Crystal  Space group  Case  Theory  Result
Y4SSeTe4  C2/m, monoclinic  at a pressure of 4 GPa  PBE+D3(BJ)  average volume per atom 26.9 Å3/atom
WReTe$_{4}$  P-6m2  external pressure of 1.5 GPa  DFT-LDA  density of states within about 0.2 eV of the Fermi energy 0.589 states/eV per atom